DFT results

PBEsol+DMFT predicts that CoPt2Cu2Al in Fmm2 (at a pressure of 3 GPa) has a largest persistent d-electron local moment in the paramagnet of 0.818 μB, a largest instantaneous d-shell magnetic moment of 1.572 μB and a quasiparticle mass enhancement of 1.740. optPBE-vdW predicts that IrFeZn6 in Pmm2 (remark: not the ground state) has a net spin moment of 0.24 μB per atom. r2SCAN+D3(BJ) predicts that C2N4O4Te3 in C2/c has a formation enthalpy of 0.40 eV per atom. r²SCAN gives ScZrTaO6 in P42nm (+0.75% shear strain between [001] and [110]) a direction-averaged hole mass mh (harmonic mean) of 2.030 m₀, an E_strain of 0.208 meV/atom and a τ_shear of 0.739 GPa.